- TiAl(110) on an InSe(0001) [P6_3/mmc] substrate: r²SCAN+rVV10 shortest interatomic distance across the interface 2.55 Å, interface dipole (ID) -0.911 eV
- MnAl2Si in P4_2/mnm, no. 136: DFT-r2SCAN net spin moment 0.00 μB per atom